DFT results

Task: estimate the r2SCAN result for the (010) surface of Y₃LaS₆ (P2₁/m, #11) (film thickness 6.0 Å).
Answer: surface energy σ 0.9 J/m^2

Task: estimate the HSE06 result for the (110) surface of PtCaH₄ (Immm, #71) (film thickness 12.0 Å).
Answer: surface energy σ 0.3 J/m^2

Q: What does HSE06 give for the (110) surface of MgMnAu2 (Fm-3m) (6.8 Å film) (remark: doubtful: it includes the strain energy of another functional's geometry)?
A: The surface energy σ is 0.9 J/m^2.

Task: estimate the r2SCAN-L result for the (101̄0) surface of Ga₃RhY₃Si₂ (P6̄2m, #189) (film thickness 17.7 Å) (remark: doubtful: it includes the strain energy of another functional's geometry).
Answer: surface energy σ 1.1 J/m^2

Q: What does r2SCAN+SOC give for the (010) surface of IrPTe (Pca2₁, #29) (film thickness 12.1 Å) (remark: doubtful: it includes the strain energy of another functional's geometry)?
A: The surface energy σ is 0.8 J/m^2.

Task: estimate the PBEsol result for the (100) surface of AgIBr2 (C2/m) (7.4 Å film).
Answer: surface energy σ 0.1 J/m^2

Q: What does HSE12 give for the (100) surface of RhSn4 (P4/nbm) (12.6 Å film) (remark: doubtful: it includes the strain energy of another functional's geometry)?
A: The surface energy σ is 1.0 J/m^2.

Q: What does HISS+SOC give for the (010) surface of TaNiP (Pnma) (7.1 Å film) (remark: doubtful: it includes the strain energy of another functional's geometry)?
A: The surface energy σ is 2.5 J/m^2.

Task: estimate the PET-MAD-S 1.6 (machine-learned potential) result for the (112̄0) surface of Cu₂Ca₂PAs (P6̄m2, #187) (film thickness 4.1 Å).
Answer: surface energy σ 1.1 J/m^2

Task: estimate the PBEsol result for the (100) surface of Ta4AlSi (I422) (6.2 Å film).
Answer: surface energy σ 3.2 J/m^2

Q: What does HSE06 give for the (10-10) surface of Y6GaAs2 (P-62m) (20.3 Å film) (remark: doubtful: it includes the strain energy of another functional's geometry)?
A: The surface energy σ is 0.6 J/m^2.

Task: estimate the MACE-MPA-0 (machine-learned potential) result for the (001) surface of Ba3GeO (Pnma) (3.7 Å film).
Answer: surface energy σ 0.4 J/m^2

Q: What does AM05 give for the (101) surface of In₄Mg₄Ba₅ (C2/m, #12) (film thickness 9.4 Å) (remark: doubtful: it includes the strain energy of another functional's geometry)?
A: The surface energy σ is 0.6 J/m^2.

Task: estimate the PET-MAD-S 1.6 (machine-learned potential) result for the (010) surface of ordered Cd₀.₈Zn₀.₂Te (Cm, #8) (film thickness 4.5 Å).
Answer: surface energy σ 0.2 J/m^2

Task: estimate the HSE06 result for the (100) surface of GaInTe₃ (C2, #5) (film thickness 19.1 Å) (remark: doubtful: the cell's symmetry or starting geometry may have kept it from a lower structure).
Answer: surface energy σ 0.5 J/m^2

Q: What does PET-OMAD-S (machine-learned potential) give for the (001) surface of ordered RuGe₀.₅Si₀.₅ (P2₁, #4) (film thickness 9.5 Å)?
A: The surface energy σ is 2.4 J/m^2.